## tetragonal Ta-Mn-Pt compound Ta₂MnPt₉ (space group P4/mmm, no. 123)
r2SCAN+SOC results
average DOS within approximately ±0.4 eV of the Fermi level: 0.329 states/eV per atom
largest single-site spin moment (m_max): 4.257 μ_B
maximum on-site orbital magnetic moment (absolute value): 0.017 μ_B